Relaxed structures from a DFT study of S on N's site next to Si on B's site in BN (F-43m)

They can include metastable forms and reference structures, such as a clean host or a free molecule. Learned potentials proposed many of the starting structures, and made any amorphous part.

A periodic cell (B127N127SSi, charge +2), relaxed in HSE06:
256
Lattice="-7.1926 7.1926 7.1926 7.1926 -7.1926 7.1926 7.1926 7.1926 -7.1926" pbc="T T T"
B 7.187 5.4 -5.396
N 4.497 4.503 -4.488
N 8.087 4.496 -4.495
N 6.292 6.295 -4.495
N 4.494 8.087 -4.492
B 3.601 3.596 -3.594
B 7.187 3.595 -3.59
B 5.393 5.398 -3.592
B 8.959 5.392 -3.599
B 3.601 7.19 -3.596
B 7.181 7.197 -3.6
B 5.391 8.988 -3.593
N 4.496 2.696 -2.697
N 2.701 4.493 -2.699
N 6.292 4.496 -2.695
N 9.845 4.451 -2.686
N 4.496 6.294 -2.696
N 8.085 6.294 -2.696
N 2.7 8.092 -2.697
N 6.291 8.091 -2.697
N 4.495 9.889 -2.696
B 1.815 3.582 -1.802
B 5.392 3.596 -1.798
B 8.953 3.559 -1.787
B 3.601 5.394 -1.801
B 7.181 5.391 -1.793
B 1.817 7.193 -1.798
B 5.393 7.191 -1.799
B 3.601 8.991 -1.797
B 1.817 10.809 -1.795
N 2.702 2.694 -0.904
N 6.289 2.695 -0.899
N 9.881 2.684 -0.891
N 0.921 4.476 -0.898
N 4.494 4.499 -0.903
N 8.078 4.487 -0.891
N 2.7 6.294 -0.899
N 6.291 6.293 -0.9
N 0.911 8.097 -0.894
N 4.496 8.088 -0.902
N 2.702 9.893 -0.898
N 0.902 11.693 -0.898
B 1.793 1.801 -0.011
B 5.391 1.801 -0.009
B 8.986 1.787 0.003
B 12.583 1.789 0.003
B 0.003 3.584 0.004
B 3.597 3.603 -0.011
B 7.181 3.592 0.003
B 10.775 3.557 0.036
B 1.816 5.391 0.005
B 5.391 5.397 -0.003
B 8.951 5.381 0.036
B 3.601 7.193 0.001
B 7.183 7.189 0.003
B 1.815 9.002 0.012
B 5.396 8.982 -0.009
B 0.011 10.806 0.012
B 0.072 7.193 0.073
N 11.689 -0.9 0.899
N 2.689 0.907 0.886
N 6.294 0.9 0.894
N 9.894 0.894 0.896
N 13.481 0.899 0.897
N 0.896 2.698 0.897
N 4.492 2.711 0.884
N 8.089 2.695 0.9
N 11.685 2.682 0.913
N -0.899 4.476 0.921
N 2.7 4.498 0.898
N 6.288 4.5 0.896
N 9.88 4.486 0.912
N 0.929 6.292 0.929
N 4.495 6.295 0.899
N 8.076 6.291 0.913
N -0.894 8.097 0.911
N 2.702 8.093 0.903
N 6.293 8.087 0.897
N 0.904 9.895 0.904
N 4.498 9.876 0.885
N -0.898 11.693 0.903
N 0.885 13.49 0.885
B 10.793 -1.796 1.798
B 1.76 0.011 1.761
B 5.397 0.003 1.767
B 9.008 -0.004 1.784
B 12.585 -0.001 1.798
B -0.012 1.801 1.794
B 3.582 1.834 1.759
B 7.196 1.802 1.786
B 10.789 1.787 1.805
B -1.803 3.582 1.816
B 1.792 3.605 1.792
B 5.39 3.614 1.784
B 8.984 3.59 1.807
B 0.004 5.391 1.817
B 3.598 5.399 1.798
B 7.181 5.395 1.805
B -1.799 7.193 1.818
B 1.817 7.195 1.818
B 5.394 7.191 1.798
B 0.011 9.002 1.816
B 3.602 8.985 1.797
B -1.796 10.809 1.818
B 1.801 10.792 1.801
N 2.652 -0.888 2.653
N 6.332 -0.907 2.658
N 9.894 -0.901 2.695
N 0.885 0.907 2.689
N 4.487 0.938 2.658
N 8.113 0.9 2.678
N -0.905 2.694 2.702
N 2.688 2.71 2.688
N 6.294 2.719 2.678
N 9.892 2.696 2.7
N -2.7 4.493 2.702
N 0.897 4.498 2.7
N 4.493 4.5 2.695
N 8.09 4.498 2.7
N -0.9 6.294 2.7
N 2.704 6.296 2.705
N 6.289 6.293 2.701
N -2.697 8.092 2.7
N 0.902 8.093 2.703
N 4.497 8.091 2.698
N -0.898 9.893 2.703
N 2.697 9.886 2.698
B 5.542 -1.951 3.444
B 3.443 0.148 3.444
B 7.252 -0.005 3.549
B 5.389 1.858 3.549
B 9.008 -1.809 3.586
B 1.758 1.834 3.583
B 9.009 1.803 3.593
B -3.595 3.596 3.602
B -0.011 3.603 3.598
B 3.585 3.614 3.586
B 7.197 3.615 3.593
B -1.801 5.394 3.602
B 1.797 5.399 3.598
B 5.391 5.4 3.597
B -3.597 7.19 3.602
B 0 7.193 3.602
B 3.6 7.192 3.6
B 7.189 7.19 3.599
B -1.798 8.991 3.602
B 1.796 8.985 3.602
B 5.399 8.98 3.593
B 3.593 10.758 3.594
S 4.425 -0.969 4.426
N 6.399 1.005 4.408
N 6.332 -2.737 4.487
N 8.1 -0.902 4.493
N 2.657 0.938 4.487
N 0.884 2.711 4.493
N 4.492 2.706 4.493
N 8.121 2.727 4.494
N -4.489 4.503 4.498
N -0.904 4.499 4.495
N 2.694 4.5 4.494
N 6.293 4.498 4.496
N -2.697 6.294 4.496
N 0.898 6.295 4.495
N 4.496 6.294 4.496
N 8.09 6.293 4.497
N -4.493 8.087 4.495
N -0.903 8.088 4.497
N 2.697 8.091 4.497
N 6.292 8.09 4.496
N 0.885 9.876 4.499
N 4.496 9.884 4.496
B 5.397 -3.628 5.397
B 7.252 -1.845 5.39
B 1.766 0.003 5.397
B -0.01 1.801 5.392
B 3.549 1.858 5.39
B 7.265 1.871 5.395
B -1.799 3.596 5.393
B 1.783 3.614 5.391
B 5.394 3.615 5.395
B -3.593 5.398 5.394
B -0.003 5.397 5.392
B 3.596 5.4 5.392
B 7.193 5.4 5.395
B -1.8 7.191 5.393
B 1.797 7.191 5.394
B 5.393 7.191 5.394
B -3.594 8.988 5.392
B -0.01 8.982 5.396
B 3.592 8.98 5.399
B 3.443 -1.951 5.543
Si 5.563 0.169 5.563
N 6.294 -4.501 6.294
N 4.487 -2.737 6.333
N 2.657 -0.907 6.333
N 0.893 0.9 6.294
N -0.9 2.695 6.29
N 2.677 2.719 6.295
N 6.298 2.709 6.299
N -2.696 4.496 6.293
N 0.896 4.5 6.289
N 4.495 4.498 6.294
N -4.496 6.295 6.293
N -0.9 6.293 6.292
N 2.7 6.293 6.289
N 6.29 6.294 6.29
N -2.698 8.091 6.292
N 0.896 8.087 6.293
N 4.495 8.09 6.293
N 6.399 -0.987 6.399
N 4.407 1.005 6.399
B 1.785 1.802 7.197
B -3.591 3.595 7.187
B 0.003 3.592 7.182
B 3.592 3.615 7.198
B -5.397 5.4 7.187
B -1.794 5.391 7.182
B 1.804 5.395 7.182
B 5.395 5.4 7.193
B -3.601 7.197 7.182
B 0.002 7.189 7.184
B 3.599 7.19 7.19
B 7.183 7.194 7.184
B 5.389 -1.845 7.253
B 3.549 -0.005 7.253
B 5.394 1.871 7.265
N 4.492 -0.902 8.101
N 2.677 0.9 8.114
N 0.899 2.695 8.089
N 4.493 2.727 8.122
N -4.495 4.496 8.088
N -0.892 4.487 8.078
N 2.699 4.498 8.09
N -2.697 6.294 8.086
N 0.912 6.291 8.077
B 3.585 -1.809 9.009
B 1.783 -0.004 9.008
B 0.003 1.787 8.986
B 3.592 1.803 9.009
B -1.788 3.559 8.953
B 1.807 3.59 8.985
B -3.599 5.392 8.96
B 0.035 5.381 8.952
N -2.686 4.451 9.846
N 2.694 -0.901 9.895
N 0.896 0.894 9.895
N -0.892 2.684 9.882
N 2.699 2.696 9.893
N 0.911 4.486 9.881
B 1.797 -1.796 10.794
B 1.804 1.787 10.79
B 0.035 3.557 10.776
N 0.912 2.682 11.686
B 1.797 -0.001 12.585
B 0.002 1.789 12.584
N 0.896 0.899 13.482

A periodic cell (B127N127SSi, charge +1, net moment 1 μB), relaxed in HSE06:
256
Lattice="-7.1926 7.1926 7.1926 7.1926 -7.1926 7.1926 7.1926 7.1926 -7.1926" pbc="T T T"
B 7.187 5.399 -5.394
N 4.496 4.504 -4.487
N 8.089 4.497 -4.494
N 6.291 6.296 -4.494
N 4.495 8.088 -4.493
B 3.599 3.598 -3.594
B 7.187 3.597 -3.592
B 5.392 5.398 -3.593
B 8.968 5.394 -3.597
B 3.599 7.192 -3.596
B 7.182 7.196 -3.599
B 5.392 8.988 -3.593
N 4.496 2.697 -2.697
N 2.7 4.494 -2.698
N 6.291 4.497 -2.695
N 9.854 4.46 -2.686
N 4.495 6.295 -2.696
N 8.084 6.294 -2.697
N 2.702 8.093 -2.7
N 6.29 8.091 -2.696
B 1.816 3.581 -1.799
B 5.392 3.597 -1.799
B 8.959 3.565 -1.79
B 3.599 5.395 -1.799
B 7.182 5.392 -1.795
B 1.817 7.196 -1.795
B 5.392 7.192 -1.799
B 3.599 8.992 -1.798
B 1.814 10.805 -1.799
N 2.704 2.691 -0.903
N 6.289 2.695 -0.901
N 9.882 2.684 -0.893
N 0.928 4.467 -0.897
N 4.495 4.498 -0.903
N 8.078 4.488 -0.893
N 2.702 6.291 -0.898
N 6.29 6.295 -0.9
N 0.936 8.098 -0.893
N 4.495 8.089 -0.902
N 2.705 9.897 -0.898
N 0.905 11.697 -0.898
B 1.795 1.799 -0.009
B 5.392 1.801 -0.009
B 8.987 1.789 0.001
B 12.585 1.79 0.003
B 0.006 3.583 0.006
B 3.597 3.602 -0.009
B 7.183 3.593 0.001
B 10.777 3.56 0.031
B 1.813 5.391 0.006
B 5.392 5.398 -0.003
B 8.953 5.383 0.031
B 0.046 7.202 0.047
B 3.599 7.193 0.001
B 7.184 7.191 0.003
B 1.819 8.999 0.008
B 5.394 8.984 -0.007
B 0.007 10.81 0.008
N 11.688 -0.899 0.899
N 2.689 0.905 0.886
N 6.295 0.901 0.892
N 9.896 0.895 0.893
N 13.482 0.898 0.897
N 0.898 2.694 0.899
N 4.493 2.711 0.883
N 8.091 2.697 0.895
N 11.686 2.681 0.912
N -0.897 4.467 0.928
N 2.701 4.496 0.899
N 6.289 4.503 0.893
N 9.881 4.488 0.91
N 0.927 6.291 0.928
N 4.495 6.294 0.899
N 8.075 6.292 0.912
N -0.894 8.098 0.936
N 2.705 8.093 0.906
N 6.292 8.088 0.897
N 0.903 9.895 0.904
N 4.498 9.879 0.888
N -0.899 11.697 0.906
N 0.887 13.489 0.888
B 10.791 -1.796 1.799
B 1.767 0.008 1.767
B 5.396 0.002 1.769
B 9.009 -0.001 1.782
B 12.585 -0.001 1.798
B -0.01 1.799 1.795
B 3.584 1.829 1.761
B 7.198 1.805 1.784
B 10.79 1.789 1.804
B -1.8 3.581 1.816
B 1.794 3.603 1.795
B 5.393 3.615 1.782
B 8.987 3.593 1.805
B 0.006 5.391 1.813
B 3.598 5.397 1.799
B 7.183 5.396 1.804
B -1.796 7.196 1.817
B 1.814 7.192 1.814
B 5.393 7.191 1.798
B 0.007 8.999 1.819
B 3.601 8.986 1.798
B -1.799 10.805 1.814
B 1.799 10.791 1.8
N 2.661 -0.888 2.661
N 6.331 -0.911 2.651
N 9.893 -0.9 2.695
N 0.885 0.905 2.689
N 4.483 0.938 2.651
N 8.121 0.902 2.668
N -0.904 2.691 2.704
N 2.689 2.708 2.689
N 6.295 2.727 2.668
N 9.894 2.697 2.697
N -2.699 4.494 2.701
N 0.899 4.496 2.702
N 4.494 4.499 2.695
N 8.091 4.5 2.697
N -0.899 6.291 2.702
N 2.705 6.295 2.705
N 6.289 6.294 2.7
N -2.7 8.093 2.702
N 0.905 8.093 2.706
N 4.497 8.09 2.699
N -0.899 9.897 2.705
N 2.698 9.888 2.699
B 5.531 -1.932 3.462
B 7.243 0.004 3.539
B 3.462 0.137 3.462
B 5.397 1.849 3.539
B 9.001 -1.804 3.591
B 1.761 1.829 3.585
B 9.005 1.805 3.592
B -3.595 3.598 3.599
B -0.01 3.602 3.598
B 3.59 3.607 3.591
B 7.199 3.612 3.592
B -1.8 5.395 3.6
B 1.799 5.397 3.598
B 5.393 5.398 3.596
B -3.597 7.192 3.6
B 0.001 7.193 3.6
B 3.6 7.191 3.6
B 7.189 7.191 3.6
B -1.799 8.992 3.6
B 1.798 8.986 3.601
B 5.397 8.981 3.593
B 3.595 10.767 3.595
N 6.396 1.002 4.344
N 6.331 -2.744 4.483
S 4.483 -0.911 4.483
N 8.096 -0.901 4.494
N 2.65 0.938 4.483
N -2.697 2.697 4.496
N 0.883 2.711 4.494
N 4.493 2.702 4.494
N 8.12 2.726 4.492
N -4.488 4.504 4.496
N -0.904 4.498 4.495
N 2.695 4.499 4.494
N 6.294 4.501 4.493
N -2.697 6.295 4.496
N 0.898 6.294 4.496
N 4.496 6.294 4.497
N -4.493 8.088 4.495
N -0.902 8.089 4.496
N 2.698 8.09 4.498
N 6.292 8.089 4.496
N 0.887 9.879 4.498
N 4.495 9.883 4.495
B 5.396 -3.626 5.396
B 7.243 -1.856 5.398
B 1.768 0.002 5.397
B -0.009 1.801 5.392
B 3.538 1.849 5.398
B 7.239 1.845 5.403
B -1.799 3.597 5.392
B 1.782 3.615 5.393
B 5.397 3.616 5.397
B -3.593 5.398 5.393
B -0.004 5.398 5.392
B 3.596 5.398 5.393
B 7.194 5.398 5.395
B -1.799 7.192 5.392
B 1.798 7.191 5.394
B 5.393 7.191 5.394
B -3.593 8.988 5.392
B -0.008 8.984 5.394
B 3.593 8.981 5.398
B 3.462 -1.932 5.532
Si 5.668 0.275 5.669
N 6.295 -4.503 6.295
N 4.483 -2.744 6.332
N 2.65 -0.911 6.332
N 0.891 0.901 6.295
N -0.901 2.695 6.29
N 2.668 2.727 6.296
N 6.299 2.735 6.299
N -2.696 4.497 6.292
N 0.893 4.503 6.289
N 4.493 4.501 6.294
N -4.495 6.296 6.292
N -0.901 6.295 6.291
N 2.7 6.294 6.289
N 6.291 6.294 6.291
N -2.697 8.091 6.291
N 0.897 8.088 6.292
N 4.496 8.089 6.293
N 6.396 -1.051 6.396
N 4.343 1.002 6.396
B 5.397 -1.856 7.244
B 3.538 0.004 7.244
B 1.784 1.805 7.199
B 5.403 1.845 7.239
B -3.592 3.597 7.188
B 0 3.593 7.183
B 3.592 3.612 7.199
B -5.395 5.399 7.188
B -1.795 5.392 7.183
B 1.803 5.396 7.183
B 5.394 5.398 7.194
B -3.6 7.196 7.183
B 0.002 7.191 7.184
B 3.599 7.191 7.189
B 7.185 7.193 7.185
N 4.493 -0.901 8.096
N 2.668 0.902 8.121
N 0.895 2.697 8.091
N 4.492 2.726 8.12
N -4.494 4.497 8.09
N -0.894 4.488 8.078
N 2.697 4.5 8.092
N -2.698 6.294 8.084
N 0.912 6.292 8.076
B 3.59 -1.804 9.002
B 1.782 -0.001 9.009
B 0 1.789 8.988
B 3.592 1.805 9.006
B -1.791 3.565 8.96
B 1.804 3.593 8.987
B -3.598 5.394 8.968
B 0.03 5.383 8.954
N 2.695 -0.9 9.894
N 0.893 0.895 9.897
N -0.894 2.684 9.882
N 2.697 2.697 9.894
N -2.687 4.46 9.854
N 0.909 4.488 9.882
B 1.799 -1.796 10.792
B 1.803 1.789 10.791
B 0.03 3.56 10.777
N 0.899 -0.899 11.689
N 0.912 2.681 11.686
B 1.798 -0.001 12.585
B 0.002 1.79 12.585
N 0.897 0.898 13.483

A periodic cell (B127N127SSi), relaxed in HSE06:
256
Lattice="-7.1926 7.1926 7.1926 7.1926 -7.1926 7.1926 7.1926 7.1926 -7.1926" pbc="T T T"
N 6.292 8.083 -6.29
B 7.189 5.399 -5.393
N 8.09 4.503 -4.493
N 6.29 6.293 -4.493
B 7.183 3.618 -3.59
B 5.386 5.4 -3.593
B 7.193 7.186 -3.594
B 5.386 8.974 -3.595
N 4.489 2.697 -2.697
N 8.087 2.715 -2.686
N 6.292 4.504 -2.694
N 4.489 6.292 -2.694
N 6.293 8.079 -2.696
B 7.188 1.8 -1.796
B 10.791 1.821 -1.775
B 5.397 3.593 -1.805
B 8.992 3.606 -1.792
B 3.588 5.388 -1.798
B 7.199 5.396 -1.8
B 5.399 7.189 -1.807
B 3.599 9.002 -1.814
N 8.089 0.899 -0.897
N 11.688 0.899 -0.892
N 2.707 2.661 -0.915
N 6.297 2.692 -0.901
N 9.892 2.708 -0.889
N 4.506 4.48 -0.911
N 8.096 4.498 -0.897
N 2.679 6.284 -0.891
N 6.305 6.29 -0.909
N 4.509 8.093 -0.922
N 2.71 9.945 -0.937
B 1.803 9.071 -0.086
B 0.006 -0.003 0.007
B 7.192 -0.005 0.005
B 10.785 0.001 0.004
B 1.803 1.781 -0.002
B 5.409 1.775 -0.002
B 8.992 1.799 0.003
B 12.585 1.791 0.004
B 3.637 3.523 -0.026
B 7.2 3.591 -0.005
B 1.82 5.236 -0.014
B 5.421 5.383 -0.029
B 3.615 7.195 -0.045
B 0.014 7.494 0.015
N 2.765 8.182 0.784
N 0.902 -0.899 0.903
N 4.496 -0.902 0.905
N 8.088 -0.9 0.902
N 11.68 -0.896 0.901
N 2.701 0.887 0.902
N 6.303 0.887 0.9
N 9.884 0.895 0.899
N 0.902 2.672 0.903
N 4.526 2.655 0.894
N 8.096 2.695 0.897
N 11.675 2.679 0.901
N 2.777 4.37 0.862
N 6.304 4.486 0.89
N 4.531 6.28 0.859
N 0.885 9.927 0.886
N 0.971 5.797 0.972
Si 1.367 7.335 1.368
B 3.722 5.249 1.668
B 3.599 -1.797 1.803
B 7.192 -1.798 1.804
B 10.776 -1.789 1.803
B 1.803 -0.007 1.804
B 5.4 -0.008 1.803
B 8.987 -0.001 1.801
B 12.582 -0.003 1.801
B -0.003 1.781 1.804
B 3.609 1.774 1.8
B 7.202 1.79 1.798
B 10.782 1.79 1.797
B 1.812 3.539 1.813
B 5.426 3.56 1.79
B 8.995 3.599 1.793
B -0.015 5.236 1.821
B 7.199 5.394 1.788
B 5.408 7.191 1.791
B 3.606 9.017 1.781
B -0.087 9.071 1.804
B 1.791 10.803 1.792
N 4.498 -2.696 2.702
N 8.09 -2.694 2.703
N 11.671 -2.68 2.701
N 2.703 -0.902 2.704
N 6.296 -0.901 2.702
N 9.882 -0.896 2.701
N 0.901 0.887 2.702
N 4.501 0.888 2.7
N 8.094 0.898 2.698
N 11.68 0.89 2.698
N -0.916 2.661 2.708
N 2.708 2.665 2.709
N 6.308 2.686 2.692
N 9.89 2.699 2.691
N 4.534 4.454 2.69
N 8.094 4.506 2.683
N -0.892 6.284 2.68
S 2.678 6.296 2.679
N 6.295 6.293 2.691
N 4.524 8.121 2.699
N -0.938 9.945 2.711
N 2.69 9.891 2.691
N 0.861 4.37 2.778
N 0.783 8.182 2.766
B 3.597 -3.593 3.598
B 7.197 -3.59 3.604
B 10.781 -3.593 3.597
B 1.802 -1.798 3.6
B 5.401 -1.798 3.609
B 8.986 -1.796 3.603
B 3.605 -0.008 3.606
B 7.192 0.002 3.601
B 10.782 0 3.597
B 1.799 1.774 3.61
B 5.396 1.791 3.594
B 8.99 1.809 3.588
B -0.027 3.523 3.638
B 3.599 3.57 3.6
B 7.198 3.612 3.577
B -1.799 5.388 3.589
B 5.41 5.393 3.593
B -0.046 7.195 3.616
B -1.815 9.002 3.6
B 1.78 9.017 3.607
B 1.667 5.249 3.723
B 3.712 7.298 3.713
N 4.499 -4.489 4.5
N 2.702 -2.696 4.499
N 6.299 -2.692 4.508
N 9.886 -2.704 4.495
N 0.904 -0.902 4.497
N 4.506 -0.899 4.507
N 8.091 -0.894 4.501
N 2.699 0.888 4.502
N 6.29 0.909 4.486
N 9.891 0.907 4.489
N -2.698 2.697 4.49
N 0.893 2.655 4.527
N 4.494 2.695 4.495
N 8.091 2.739 4.459
N -0.912 4.48 4.507
N 2.689 4.454 4.535
N 6.294 4.506 4.487
N -2.695 6.292 4.489
N 0.858 6.28 4.532
N 4.529 6.3 4.53
N -0.923 8.093 4.51
N 2.698 8.121 4.525
B 7.183 1.852 5.337
B 5.401 -3.59 5.402
B 8.99 -3.63 5.375
B 3.608 -1.798 5.402
B 7.206 -1.786 5.425
B 1.802 -0.008 5.401
B 5.416 0.004 5.417
B 8.974 0.02 5.384
B -0.003 1.775 5.41
B 3.593 1.792 5.397
B -1.806 3.593 5.398
B 1.789 3.56 5.427
B 5.388 3.611 5.389
B 8.993 3.629 5.367
B -3.594 5.4 5.387
B -0.03 5.383 5.422
B 3.592 5.393 5.411
B 7.195 5.402 5.39
B -1.808 7.189 5.4
B 1.79 7.191 5.409
B 5.418 7.195 5.419
B -3.596 8.974 5.387
N 8.089 1.018 6.183
N 6.29 -4.514 6.291
N 8.098 -2.766 6.259
N 4.507 -2.692 6.3
N 2.701 -0.901 6.297
N 6.333 -0.865 6.334
N 0.899 0.887 6.304
N 4.485 0.909 6.291
N -0.902 2.692 6.298
N 2.691 2.686 6.308
N 6.275 2.732 6.276
N -2.695 4.504 6.293
N 0.889 4.486 6.305
N 4.486 4.506 6.295
N 8.091 4.511 6.284
N -4.494 6.293 6.291
N -0.91 6.29 6.306
N 2.69 6.293 6.296
N 6.302 6.297 6.303
N -6.291 8.083 6.293
N -2.697 8.079 6.294
B 3.603 -3.59 7.198
B 7.188 -3.628 7.189
B 1.803 -1.798 7.193
B 5.424 -1.786 7.207
B 0.004 -0.005 7.193
B 3.6 0.002 7.193
B -1.797 1.8 7.189
B 1.797 1.79 7.203
B 5.336 1.852 7.184
B -3.591 3.618 7.184
B -0.006 3.591 7.201
B 3.576 3.612 7.199
B 7.179 3.621 7.18
B -5.394 5.399 7.19
B -1.801 5.396 7.2
B 1.787 5.394 7.2
B 5.389 5.402 7.196
B -3.595 7.186 7.194
N 6.258 -2.766 8.099
N 2.702 -2.694 8.091
N 0.901 -0.9 8.089
N 4.5 -0.894 8.092
N -0.898 0.899 8.09
N 2.697 0.898 8.095
N 6.182 1.018 8.09
N -2.687 2.715 8.088
N 0.896 2.695 8.097
N 4.458 2.739 8.092
N -4.494 4.503 8.091
N -0.898 4.498 8.097
N 2.682 4.506 8.095
N 6.283 4.511 8.092
B 5.374 -3.63 8.991
B 3.602 -1.796 8.987
B 1.8 -0.001 8.988
B 5.383 0.02 8.975
B 0.002 1.799 8.993
B 3.587 1.809 8.991
B -1.793 3.606 8.993
B 1.792 3.599 8.996
B 5.366 3.629 8.994
N 4.494 -2.704 9.887
N 2.7 -0.896 9.883
N 0.898 0.895 9.885
N 4.488 0.907 9.892
N -0.89 2.708 9.893
N 2.69 2.699 9.891
B 3.596 -3.593 10.782
B 1.802 -1.789 10.777
B 0.003 0.001 10.786
B 3.596 0 10.783
B -1.776 1.821 10.792
B 1.796 1.79 10.783
N 2.7 -2.68 11.672
N 0.9 -0.896 11.681
N -0.893 0.899 11.689
N 2.697 0.89 11.681
N 0.9 2.679 11.676
B 1.8 -0.003 12.583
B 0.003 1.791 12.586
